First-principles data

Zr3Nb4N7 (No. 8), V_Zr^0 center (site 1 of 3), supercell of 42 atoms by r2SCAN → mean outward shift of the defect site's first shell of neighbours 0.077 Å, largest shift of a host atom 0.237 Å